r2SCAN meta-GGA run on amorphous InGaZnO4 generated with a cooling rate of 270 K/ps, O atom (neighbours Ga at 1.77 Å (which has 4 O), Ga at 1.79 Å (4 O); 2.89 Å from the defect) at an O vacancy holding one H (charge -1; as H on metal; the missing O was bonded to 2 In and 2 Ga; nearest metals Ga at 1.8 Å, Ga at 2.3 Å, In at 2.5 Å, Zn at 3.4 Å and In at 3.5 Å) (remark: such values missed their lab check; a learned potential made the glass; the structure isn't a minimum in HSE06; it may ionize in a larger cell; metals trap two of the electrons, and in HSE06 such forms are almost never as stable as charge +1; includes a lasting rearrangement of the glass) finished: quadrupole coupling C_Q of ¹⁷O = -5.92 MHz, field-gradient asymmetry η = 0.32
r2SCAN+rVV10 run on amorphous SiO2 with 4.1 F per nm², reaction Mo(CO)6 → Mo(CO)5* + CO, 1.45 nm² cell (remark: not checked against measurements; one patch of a glass that a learned potential made; the slab has a lower form) finished: reaction energy (from the separated reactants to the adsorbed products) = 0.88 eV, reaction energy (from the separated reactants to the separated products) = 1.01 eV, desorption energy of the gaseous product = 0.13 eV